Computed values

When Hf substituting for Sc in ScCu5Sn2 (P4/mmm) (1 in 4) is calculated with PBEsol, the substitution energy is 0.6 eV. When Cr substituting for Zn in Cu2ZnGeTe4 (I-42m) (1 in 4) is calculated with PBEsol (remark: doubtful: the moment doesn't fit the electron count, so bands are partly filled on this k-mesh), the net spin moment of the cell is 3.854 μB and the largest spin moment on one atom is 3.221 μB. When Cr_Ge (site 2 of 2) in Ge₃N₄ (P31c) (1 in 12) is calculated with LDA, the net spin moment of the cell is 2 μB and the largest spin moment on one atom is 1.922 μB. When GaAl3N2As2 (Cmm2) is calculated with PBEsol, the density of states within about 0.4 eV of the Fermi level is 0.168 states/eV per atom. We ran AM05 on Pt_Hg in stannite-type Cu₂HgSiTe₄ (1 in 4) and found that its theoretical gap between filled and empty levels is 0.000 eV. When GaAl6N7 (Imm2) is calculated with MACE-MPA-0 (machine-learned potential), the bulk modulus is 196 GPa. We ran r2SCAN on a (1 0 0)-oriented surface of Fe₅Co₄ intermetallic (I4/mmm) (8.4 Å film) and found that its magnetic moment is 2.4 μB per atom. We ran optB88-vdW on a (0 1 0)-oriented surface of LaCO (C2/m) (7.9 Å film) and found that its electron affinity is 1.8 eV. We ran rVV10 on P substituting for Se (site 2 of 4) in In2GaSe2S (P3m1) (1 in 16) (remark: doubtful) and found that its substitution energy is 1.7 eV. We ran PBEsol on N_O in barium cobalt tungsten oxide (Ba₂CoWO₆) (Fm3̄m) (16.7% N) and found that its mean distance from the doped site to its 2 nearest neighbours is 1.852 Å and its change in volume per atom is -2.046 %. We ran LDA on the (010) surface of ScZrGe4 (Amm2) (7.6 Å film) and found that its work function is 4.3 eV. We ran HSE06 on the (100) surface of tetragonal Na3SbS4 (P-421c) (10.6 Å film) and found that its theoretical band gap is 3.3 eV. When neutral Ag_S (6-fold site) in silver gallium bismuth sulfide (Ag₃GaBi₃S₈) (R3̄m) (30-atom cell, from the pure elements) is calculated with r2SCAN+D3(BJ)-ATM (remark: doubtful: it includes the strain energy of another functional's geometry), the formation energy is 1.5 eV. When zirconium palladium platinum silicide (Zr₂PdPt₃Si₄) (C222) is calculated with MACE-MPA-0 (machine-learned potential), the bulk modulus is 180 GPa. We ran r2SCAN on YNiIn intermetallic (P6̄2m) and found that its lattice constant a is 7.393 Å, its lattice constant c is 3.806 Å, its density is 7.256 g/cm³, its mean distance to the nearest neighbour is 2.787 Å and its shortest distance between two atoms is 2.665 Å. As measured, it has a = 7.486, c = 3.784 Å (Fe2P type). We ran HSE06 on a (112̄0)-oriented surface of niobium vanadium gallium carbide (Nb₃VGa₂C₂) (P3m1) (6.1 Å film) and found that its theoretical band gap is 0.0 eV. When a (0 1 0)-oriented surface of calcium silver copper nitride (Ca₄AgCuN₂) (Amm2) (7.0 Å film) is calculated with PBEsol, the work function is 3.2 eV. When a neutral Au vacancy in Ca3Mg2Au3 (P63/mcm) (32-atom cell, from the pure elements) is calculated with PET-OMat-S (machine-learned potential), the formation energy is 1.7 eV. We ran r2SCAN+D3(BJ)-ATM on Hg substituting for Al in Nb4AlC2P (P-6m2) (1 in 4) and found that its density of states within about 0.4 eV of the Fermi level is 0.373 states/eV per atom. We ran r2SCAN on Cu₂SiTe₃ (Fdd2) and found that its lattice constant a is 8.414 Å, its lattice constant b is 25.21 Å and its lattice constant c is 11.79 Å. We ran r2SCAN on I_Te in Y₈GeTe₃Se₃ (R3̄m) (1 in 6) and found that its substitution energy is 1.2 eV. When Gd substituting for Mo in VMoO5 (P4/n) (1 in 4) is calculated with PBEsol (remark: doubtful: the average over energy may be far from the value at the Fermi level itself, and can even change the other way), the density of states within about 0.4 eV of the Fermi level is 0.163 states/eV per atom. When a (0 1 0)-oriented surface of RuRh₂Pt₆ intermetallic (C2/m) (7.7 Å film) is calculated with optPBE-vdW, the density of states within about 0.2 eV of the Fermi level is 1.623 states/eV per atom. We ran HSE06 on Hf_Y in NaYPO₄F (C2/m) (1 in 4) and found that its theoretical widest gap near the Fermi level is 5.730 eV, its theoretical gap between filled and empty levels is 1.480 eV and its net spin moment of the cell is 1 μB. When a (1 0 0)-oriented surface of Pb₂SnSSe₂ (Imm2) (8.4 Å film) is calculated with PBEsol, the electron affinity is 3.6 eV. When Au6Cu5In (P2/m) is calculated with PBEsol, the formation energy is -0.1 eV per atom. When a (1 0 0)-oriented surface of TiIr₂Ga intermetallic (I4/mmm) (8.1 Å film) is calculated with HSE06, the work function is 4.5 eV. When rocksaline MgMoN₂ is calculated with r2SCAN, the theoretical band gap is 0.9 eV. We ran HSE06 on SbTe (P-3m1) and found that its theoretical gap between filled and empty levels is 0.057 eV. We ran r2SCAN on a (1 0 0)-oriented surface of In₃Sn intermetallic (I4/mmm) (4.7 Å film) and found that its mean distance to the nearest neighbour is 3.205 Å, its distance between the film's outermost nuclei is 3.677 Å and its shortest distance between two atoms is 3.180 Å. We ran rVV10 on a two-dimensional crystal of calcium lead bromide (Ca₂PbBr₆) (C2/m) (1 layer) and found that its cleavage energy is 0.2 J/m². We ran r2SCAN on a (1 1 0)-oriented surface of VRu₂Ga intermetallic (Fm3̄m) (6.3 Å film) and found that its mean distance to the nearest neighbour is 2.506 Å, its distance between the film's outermost nuclei is 4.781 Å and its shortest distance between two atoms is 2.477 Å.